Computed values

Task: estimate the optB88-vdW//rev-vdW-DF2 result for the reaction SiH4* + Br* → SiH3* + HBr* on Mo(110) precovered with 6.2 Br per nm² (lateral cell area: 1.12 nm²) (remark: the same calculation in rev-vdW-DF2 missed its lab check on clean surfaces' barriers; an adsorbed state may be short-lived; it may split as it lands; the barrier may be too high, as the path starts above the reactants' lowest state; only an estimate, as no saddle converged; further bonds break past the saddle).
Answer: activation energy relative to the separately adsorbed reactants 2.32 eV